PET-OMAD-S (machine-learned potential) run on ZnAg2Au (space group #123) finished: lowest optical phonon at the zone centre (negative if imaginary) = 89.02 cm⁻¹